- fluorinated monoclinic HfO2(001), with 7.6 bridging F per nm², then modified (added HF: 0.9 per nm²), recoil ejection of HfF3 from the surface, single trajectory, E_recoil = 11.89 eV, HfF3 with its bridging ligands kicked collectively along the outward normal, 4 Hf–O + 2 F–Hf bonds to the surface, Hf depth 1.74 Å below the top atom, cell area 1.06 nm², 0 K, leaving fragment = kicked atoms + ligands still attached − any lost: r2SCAN molecular dynamics (remark: may be off, as the trajectory didn't conserve energy well) force pulling the departing fragment back at t = 218.21 fs 1.15 eV/Å, force pulling the departing fragment back at t = 300.71 fs 0.68 eV/Å, force pulling the departing fragment back at t = 419.23 fs -1.12 eV/Å